We ran DFT-r2SCAN on Mg5S4Te in I-4m2 (-1% (001) biaxial strain) and found that its static dielectric constant is 7.

When HgZnS2 in Cm is calculated with PBEsol+U, the hole mass (harmonic mean over directions) is 0.219 m_e.

When MgCdGe4 in P2/m is calculated with DFT-HSE06, the theoretical band gap is 0.0 eV.

When AgAu2In in P4/mmm is calculated with r2SCAN-L (remark: doubtful: the cell and its end members may not have kept one structure), the energy of mixing from Ag3In and Au3In in the Pm-3m structure is -51.78 meV/atom.